DFT results

[CoBr₂(H₂O)₄] species in an aqueous medium, octahedral, quartet by B3LYP-D4/C-PCM with no outer waters -> shortest bond length from Co to Br 2.577 Å, longest bond length from Co to Br 2.596 Å, shortest bond length from Co to water 2.147 Å, longest bond length from Co to water 2.157 Å